First-principles data

When N diffusion along the symmetric tilt grain boundary of hcp Ru with boundary plane (11-21) and tilt axis [1-100] is calculated with RPBE (remark: the same calculation in r2SCAN missed its lab check), the segregation energy from its most stable site in bulk Ru (negative if bound) is -0.52 eV.